Computed values

Task: estimate the DFT (r2SCAN) result for interstitial B at the Σ5 (210)[001] symmetric tilt grain boundary in CsCl-type RuAl (0.84 solute atoms per nm²) (remark: not checked against measurements).
Answer: segregation energy from the same sort of site in bulk RuAl (negative if bound) (most stable site) -1.20 eV